Simulation summary

In₃Ga₃N₄Sb₂ in No. 8, +3% isotropic strain within the (100) plane / r2SCAN+rVV10 / average in-plane stress (tensile positive): 3.012 GPa
ordered Si₀.₅Ge₀.₃Sn₀.₂ in No. 160, +1.2% strain applied along the [0001] axis / LDA / mean density of states in a window of roughly ±0.2 eV centred on EF: 0.043 states/eV per atom / strain energy: 1.517 meV atom⁻¹ / uniaxial stress (tension positive): 1.757 GPa
Ni₃HgC (nickel mercury carbide) in No. 221 / MACE-MPA-0 (machine-learned potential) (remark: without LO-TO splitting) / highest Γ-point phonon frequency: 415 cm-1
CuBiH₄ (copper bismuth hydride) in No. 65 / LDA / volume: 11 Å3/atom